Computed values

Compound; Case; Functional; Remark; Result
amorphous InGaZnO4; "O atom (of a hydroxyl; neighbours In at 2.13 Å (which has 5 O), In at 2.19 Å (6 O); H at 0.979 Å; 0.98 Å from the defect) at interstitial H (charge +1; as a hydroxyl; nearest metals Zn at 2.3 Å, In at 2.5 Å, In at 2.6 Å, Ga at 2.8 Å and Zn at 3.0 Å)"; r²SCAN; "such values missed their lab check; a learned potential made the glass; the sign means little, as η is near 1"; "¹⁷O quadrupole coupling constant (C_Q) 6.06 MHz; electric field gradient asymmetry parameter 0.97"
one Au atom on free-standing monolayer 1T-ZrS2 with one S vacancy in the upper face; -; r2SCAN+rVV10; this method missed its lab check; "maximum binding energy over all sites, relative to the free atom (positive = bound) 4.35 eV; ΔE_TS for atom permeation, referenced to the gas-phase atom -1.57 eV; formation energy at the most stable site, referenced to bulk Au -0.54 eV; energy of the penetration transition state referenced to bulk Au 2.24 eV; ΔE_min (ref. adatom on pristine sheet) -2.72 eV; transition-state energy for passing through the sheet, relative to an adatom on the pristine sheet 0.06 eV"